r2SCAN+rVV10 run on Ge7Si7Sn2 in Pm, antimony substituting for tin (next to 3 Ge and 1 Si), on 1 of 4 sublattice sites (remark: doubtful: it includes the strain energy of another functional's geometry) finished: substitution energy = 0.52 eV
SevenNet-0 (machine-learned potential) run on AlGa3N4 in R3m, arsenic substituting for nitrogen (site 4 of 4), on 1 of 16 sublattice sites finished: substitution energy = 5.76 eV
DFT (PBEsol) run on Li8Pb3 in C2/m, germanium substituting for lead (14-fold site), on 1 of 9 sublattice sites finished: substitution energy = 0.06 eV
PET-OMat-S (machine-learned potential) run on FeGa5 in I4/mcm, manganese substituting for iron, on 1 of 8 sublattice sites finished: substitution energy = 0.20 eV
DFT (r2SCAN) run on Ir5MgSc6 in C2/m, platinum substituting for iridium (site 1 of 3), on 1 of 10 sublattice sites finished: substitution energy = -0.38 eV
SCAN run on monoclinic arsenic(III) telluride, rhenium substituting for tellurium (site 1 of 3), on 1 of 18 sublattice sites (remark: doubtful: it includes the strain energy of another functional's geometry) finished: substitution energy = 2.62 eV
PET-MAD-S 1.6 (machine-learned potential) run on D022 vanadium trialuminide, magnesium substituting for aluminum (site 1 of 2), on 1 of 27 sublattice sites finished: substitution energy = 0.94 eV
optPBE-vdW run on cubic dimagnesium germanide, yttrium substituting for magnesium, on 1 of 32 sublattice sites finished: substitution energy = -0.20 eV